crystal & space group & theory & calculated band gap [eV] \\
\hline
YBiMoO$_6$ & P$\bar{3}$1c & HSE06 & 1.82 \\
Hf$_4$NiZn$_3$ & P4/mmm & r2SCAN & 0.00 \\
Rb$_2$SnI$_2$Cl$_2$ & I4/mmm & HSE06 & 1.90 \\
ordered MgSnAs$_{1.5}$P$_{0.5}$ & C2 & HSE06 & 1.49 \\
Tl$_2$ScInO$_6$ & R3 & HSE06 & 2.10 \\
V$_3$Cr$_8$Al & P3m1 & r2SCAN & 0.00 \\
RuIr$_5$ & P4/mmm & r2SCAN & 0.00 \\
NaCa$_2$YBr$_8$ & P2/m & HSE06 & 5.22 \\